Calculated properties

Crystal  Symmetry  Theory  Result
Mg2Rh2Si  #127  r2SCAN  shortest Rh–Si distance 2.31 Å; shortest Mg–Rh distance 2.66 Å
C10H10N2S6  #2  r2SCAN+rVV10  shortest C–H distance 1.09 Å; shortest C–N distance 1.37 Å; C–C nearest-neighbor distance 1.38 Å; shortest C–S distance 1.64 Å